Computed values

When Lu₂PtZn (space group #225) is calculated with PBEsol, the phonon-limited resistivity at 300 K is 23.2 μΩ cm.
When ZnGa₂ZrN₄ (space group #160) is calculated with PBEsol, the calculated least direct gap is 1.93 eV.
We ran r2SCAN+rVV10 on K₅NaO₂Cl₂ (space group #38) (remark: without LO-TO splitting) and found that its top optical phonon is 389 cm-1.
We ran r2SCAN+rVV10 on spinel Lu₂MgSe₄ and found that its energy of formation is -1.92 eV/atom.